Task: estimate the r²SCAN result for Li8Ba3Ca3Si4N12 (space group P2).
Answer: electronic dielectric permittivity εel (r2SCAN meta-GGA) 4.99

Q: What does r²SCAN give for Al₆AsP₅ (space group C2, No. 5)?
A: The electronic dielectric permittivity εel (r2SCAN meta-GGA) is 7.47.

Task: estimate the r²SCAN result for Ba₄Ca₈H₂₁F₃ (space group P6̄2m, No. 189).
Answer: electronic dielectric permittivity εel (r2SCAN meta-GGA) 3.86

Q: What does r²SCAN give for CuP₁₅ (space group P1̄, No. 2)?
A: The electronic dielectric permittivity εel (r2SCAN meta-GGA) is 8.00.

Q: What does r²SCAN give for ordered Hg₀.₂₅Cd₀.₇₅Te (space group P4̄3m, No. 215)?
A: The electronic dielectric permittivity εel (r2SCAN meta-GGA) is 8.77.

Q: What does r²SCAN give for CaAl2C2 (space group P-3m1)?
A: The electronic dielectric permittivity εel (r2SCAN meta-GGA) is 7.98.

Q: What does r²SCAN give for CuZnScS₃ (space group R3m, No. 160)?
A: The electronic dielectric permittivity εel (r2SCAN meta-GGA) is 7.76.

Task: estimate the r²SCAN result for Sr2HfSiO6 (space group Fm-3m).
Answer: electronic dielectric permittivity εel (r2SCAN meta-GGA) 3.93

Q: What does r²SCAN give for Ta₃VSb₁₂O₃₂ (space group P1, No. 1)?
A: The electronic dielectric permittivity εel (r2SCAN meta-GGA) is 5.37.

Q: What does r²SCAN give for KTmZrSe₄ (space group P2/c, No. 13)?
A: The electronic dielectric permittivity εel (r2SCAN meta-GGA) is 5.95.

Task: estimate the r²SCAN result for YV₇O₁₉ (space group P6₃mc, No. 186).
Answer: electronic dielectric permittivity εel (r2SCAN meta-GGA) 3.07

Q: What does r²SCAN give for Sr₂Mg₂ON₂ (space group R3̄m, No. 166)?
A: The electronic dielectric permittivity εel (r2SCAN meta-GGA) is 4.68.

Task: estimate the r²SCAN result for Ca6Ga2As2Se5 (space group R-3m).
Answer: electronic dielectric permittivity εel (r2SCAN meta-GGA) 7.11

Task: estimate the r²SCAN result for Zn₂Al₃Sb₃Te₂ (space group Imm2, No. 44).
Answer: electronic dielectric permittivity εel (r2SCAN meta-GGA) 9.25

Task: estimate the r²SCAN result for MgAl₂Si₂O₈ (space group Cmce, No. 64).
Answer: electronic dielectric permittivity εel (r2SCAN meta-GGA) 2.94

Task: estimate the r²SCAN result for CdBe₃Te₄ (space group I4̄2m, No. 121).
Answer: electronic dielectric permittivity εel (r2SCAN meta-GGA) 7.16

Q: What does r²SCAN give for Cs₂AgVTe₄ (space group Fddd, No. 70)?
A: The electronic dielectric permittivity εel (r2SCAN meta-GGA) is 6.04.

Task: estimate the r²SCAN result for KNaBiS₂ (space group Pc, No. 7).
Answer: electronic dielectric permittivity εel (r2SCAN meta-GGA) 4.81

Q: What does r²SCAN give for Dy₂O₂S (space group P6₃/mmc, No. 194)?
A: The electronic dielectric permittivity εel (r2SCAN meta-GGA) is 4.79.

Q: What does r²SCAN give for Na₂MoO₄ (space group Fd3̄m, No. 227)?
A: The electronic dielectric permittivity εel (r2SCAN meta-GGA) is 2.81.

Task: estimate the r²SCAN result for Dy₂MgHfO₆ (space group P2₁/c, No. 14).
Answer: electronic dielectric permittivity εel (r2SCAN meta-GGA) 4.05

Q: What does r²SCAN give for B₁₀O₉N₄ (space group Amm2, No. 38)?
A: The electronic dielectric permittivity εel (r2SCAN meta-GGA) is 2.51.

Task: estimate the r²SCAN result for HgIn₂GaSnP₅ (space group P2₁, No. 4).
Answer: electronic dielectric permittivity εel (r2SCAN meta-GGA) 10.57

Task: estimate the r²SCAN result for LiZnI₃ (space group P1, No. 1).
Answer: electronic dielectric permittivity εel (r2SCAN meta-GGA) 3.78